Cl-doped amorphous Ga-Zn-O (one Cl_O, Ga:Zn = 2:1) (O site, first coordination shell in the undefected structure: 2 Ga (1.82, 1.84 Å) + 1 Zn (1.95 Å)) was studied in r²SCAN (remark: a learned potential made the glass; not checked against measurements; one site in one model), where its Fermi level, counted upwards from the conduction band minimum, at which the ion takes two electrons and parts into a neutral O vacancy and a distant ion (charge +1) equals 0.10 eV.

Cl on O's site in amorphous InGaZnO4 (cooled at 270 K/ps) (at an O site originally bonded to Ga at 1.84 Å, Zn at 2.05 Å, In at 2.14 Å, Zn at 2.18 Å) was studied in HISS (remark: a learned potential made the glass; not checked against measurements; one site in one model; includes a lasting rearrangement of the glass), where its Fermi level, counted upwards from the conduction band minimum, at which the ion takes two electrons and parts into a neutral O vacancy and a distant ion (charge +1) equals -0.03 eV.

Cl_O in amorphous In-Ga-Zn-O (In:Ga:Zn = 1:3:6) (at an O site with original Zn–O bond lengths of 1.93, 1.98, 2.00 and 2.11 Å) was studied in HISS (remark: a learned potential made the glass; not checked against measurements; one site in one model), where its Fermi level, counted upwards from the conduction band minimum, at which the ion takes two electrons and parts into a neutral O vacancy and a distant ion (charge +1) equals 0.29 eV.

Within HSE06 (relaxed in HSE06), Cl-doped amorphous In-Ga-O (one Cl_O, In:Ga = 1:2) (O site, first coordination shell in the undefected structure: 2 Ga (1.94, 1.97 Å) + 1 In (2.19 Å)) (remark: a learned potential made the glass; not checked against measurements; one site in one model) is found to have a Fermi level, counted upwards from the conduction band minimum, at which the ion takes two electrons and parts into a neutral O vacancy and a distant ion (charge +1) of 0.83 eV.

F_O in amorphous In-Ga-Zn-O (In:Ga:Zn = 2:1:3) (at the oxygen site bound to zinc at 1.98 and 2.02 Å and to indium at 2.07 and 2.23 Å prior to defect formation) was studied in HSE06 (relaxed in HSE06) (remark: a learned potential made the glass; not checked against measurements; one site in one model), where its Fermi level, counted upwards from the conduction band minimum, at which the ion takes two electrons and parts into a neutral O vacancy and a distant ion (charge +1) equals 0.31 eV.

F-doped amorphous In-Ga-O (one F_O, In:Ga = 1:1) (at an O site that in the defect-free host had Ga at 1.82 Å, In at 2.03 Å and Ga at 2.11 Å) was studied in DD-PBE0 (remark: a learned potential made the glass; not checked against measurements; one site in one model), where its Fermi level, counted upwards from the conduction band minimum, at which the ion takes two electrons and parts into a neutral O vacancy and a distant ion (charge +1) equals 0.04 eV.

F_O in amorphous In-Ga-Zn-O (In:Ga:Zn = 3:2:1) (mean of the values at the individual sites) was studied in DD-PBE0 (remark: a learned potential made the glass; not checked against measurements; some of the neutral vacancies are shallow in r2SCAN, and may ionise in a larger cell), where its Fermi level, counted upwards from the conduction band minimum, at which the ion takes two electrons and parts into a neutral O vacancy and a distant ion (charge +1) equals 0.35 eV.

F on O's site in amorphous In-Ga-Zn oxide (In:Ga:Zn = 2:3:1) (at an O site originally bonded to Ga at 1.95 Å, Ga at 2.12 Å, In at 2.13 Å, In at 2.30 Å) was studied in HSE06 (relaxed in HSE06) (remark: a learned potential made the glass; not checked against measurements; one site in one model), where its Fermi level, counted upwards from the conduction band minimum, at which the ion takes two electrons and parts into a neutral O vacancy and a distant ion (charge +1) equals 0.69 eV.

Cl-doped amorphous In-Zn-O (one Cl_O, In:Zn = 1:3) (at an O site with original Zn–O bond lengths of 1.92, 1.96, 1.99 and 2.02 Å) was studied in r²SCAN (remark: a learned potential made the glass; not checked against measurements; one site in one model), where its Fermi level, counted upwards from the conduction band minimum, at which the ion takes two electrons and parts into a neutral O vacancy and a distant ion (charge +1) equals 1.27 eV.